## alpha-AlF3
DD-RSH-CAM results
calculated band gap: 15.49 eV
measured: band gap = 11.0 eV (approximate value)

## CaZr(AsO4)2 (space group I-4m2)
HSE06 results
calculated band gap: 5.82 eV

## AlTaO4 (space group C2/m)
HSE06 results
calculated band gap: 5.75 eV

## Nb2Cr2C3 (space group Cmcm)
r²SCAN results
calculated band gap: 0.00 eV

## ordered Cd0.5Zn0.5Sb (space group P212121)
HSE06 results
calculated band gap: 0.50 eV

## ordered Hg0.125Cd0.875Te (space group F-43m)
HSE06 results
calculated band gap: 1.28 eV

## PbAl2O4 (space group Ama2)
HSE06 results
calculated band gap: 5.32 eV

## InGeTe3 (space group R-3)
HSE06 results
calculated band gap: 1.15 eV

## Sc5P4S (space group I4/m)
r²SCAN results
calculated band gap: 0.00 eV

## Zn3BeSe4 (space group P-43m)
HSE06 results
calculated band gap: 3.05 eV

## MgCd2Se3 (space group Cmc21)
HSE06 results
calculated band gap: 2.23 eV

## CoNb2O6 (space group P42/mnm)
r²SCAN results
calculated band gap: 1.50 eV